Calculated properties

Task: estimate the r2SCAN+D4 result for Th2CTeSe (space group P3m1).
Answer: net magnetization 0.00 μB per atom

Task: estimate the r²SCAN result for thorium oxysulfide (space group No. 129).
Answer: net magnetization 0.00 μB per atom

Task: estimate the r2SCAN+rVV10 result for LaSbSe (space group No. 129).
Answer: net magnetization 0.00 μB per atom

Task: estimate the LDA result for rubidium lead fluoride (space group No. 161).
Answer: net magnetization 0.00 μB per atom

Task: estimate the r²SCAN result for NiRuGe2 (space group P21).
Answer: net magnetization 0.00 μB per atom

Task: estimate the r²SCAN result for Ni₇Sb₂ (space group No. 12).
Answer: net magnetization 0.00 μB per atom

Task: estimate the r²SCAN result for PtSi₃₉ (space group No. 82).
Answer: net magnetization 0.00 μB per atom

Task: estimate the r²SCAN result for Al₈As₉Zn (space group No. 156).
Answer: net magnetization 0.00 μB per atom

Q: What does HSE06+D3 give for KNb₃O₁₂Se₂ (space group No. 166)?
A: The net magnetization is 0.00 μB per atom.

Task: estimate the PBE result for α-tin (space group No. 227).
Answer: net magnetization 0.00 μB per atom

Q: What does PBE give for Cu₄ScTi (space group No. 129)?
A: The net magnetization is 0.00 μB per atom.

Task: estimate the r2SCAN+rVV10 result for lithium hexafluorotitanate (space group No. 139).
Answer: net magnetization 0.00 μB per atom

Task: estimate the r²SCAN result for Bi₃F₁₁K₂ (space group No. 8).
Answer: net magnetization 0.00 μB per atom

Task: estimate the r2SCAN+rVV10 result for Al(OH)₂Cl·2H₂O (space group No. 15).
Answer: net magnetization 0.00 μB per atom

Task: estimate the r2SCAN+rVV10 result for Cd₃Cl₂Te₂ (space group No. 199).
Answer: net magnetization 0.00 μB per atom

Q: What does r²SCAN give for BaBe₃O₄ (space group No. 190)?
A: The net magnetization is 0.00 μB per atom.